Computed values

## CsCu2MoBr8 (No. 12)
HSE results
computed band gap: 0.48 eV

## Ca6MgNi2 (No. 71)
r²SCAN results
energy of formation: -0.03 eV per atom

## In3AsTeSe2 (No. 8)
r2SCAN+rVV10 results
band centre from the valence band top (filled shells, Se 4p): -2.38 eV

## SrFeC (No. 129)
r2SCAN+rVV10 results
density: 4.75 g/cm³

## Rb2WS4 (Pnma)
r2SCAN+rVV10 results
mean Bader basin volume (Rb): 27.6 Å³
mean Bader basin volume (W): 15.2 Å³
mean Bader basin volume (S): 34.5 Å³

## Fr3WF7 (No. 127)
r2SCAN+U results
site moments (W): 0.92 μB

## Cs2LaUS4 (No. 10)
r2SCAN+rVV10 results
net moment: 0.38 μB per atom

## Cs2CdBr3Cl (No. 71)
HSE results
computed band gap: 3.77 eV

## Y2Ag2Sn3 (No. 63)
r²SCAN results
colour CIELAB (L*): 78
colour CIELAB (a*): 2
colour CIELAB (b*): -2
colour CIELAB (C*): 3

## Y4RhSe2 (No. 63)
r2SCAN+rVV10 results
plasma frequency: 2.27 eV
rms Fermi velocity: 3.10 ×10⁵ m/s
resistivity times mean free path: 31.1 ×10⁻¹⁶ Ω m²
lowest plasma frequency: 1.59 eV
highest plasma frequency: 3.22 eV
resistivity times mean free path along best axis: 17.0 ×10⁻¹⁶ Ω m²

## CdMo6Se8 (R-3)
r²SCAN results
nearest neighbours (Mo–Se): 2.53 Å
nearest neighbours (Cd–Se): 2.58 Å

## SrAg9Sn2 (R-3m)
r²SCAN results
states at the Fermi level per eV per atom of its element (Sr 4d): 0.39
states at the Fermi level per eV per atom of its element (Ag 4d): 0.034
states at the Fermi level per eV per atom of its element (Sn 5s): 0.069
states at the Fermi level per eV per atom of its element (Sn 5p): 0.58